Computed values

| Compound | Space group | System | Functional | Remark | Result |
|---|---|---|---|---|---|
| hexagonal MoP | P-6m2, No. 187 | Hf impurity, rich limits set by the pure elements or spontaneous vacancies, ignoring other compounds | RPBE on r2SCAN geometries | the same calculation in r2SCAN missed its lab check; this route is in doubt | equilibrium activation energy of diffusion by Mo vacancies, from its most stable site (Mo-rich) 5.88 eV; equilibrium activation energy of diffusion by Mo vacancies, from its most stable site (P-rich) 4.63 eV |
| cubic Mo3Si | Pm-3n, No. 223 | Sb impurity, rich limits set by the pure elements or spontaneous vacancies, ignoring other compounds | optB86b-vdW on r2SCAN geometries | the same calculation in r2SCAN missed its lab check; this route is in doubt | equilibrium activation energy of diffusion by Mo vacancies, from its most stable site (Mo-rich) 6.30 eV; equilibrium activation energy of diffusion by Mo vacancies, from its most stable site (Si-rich) 4.27 eV |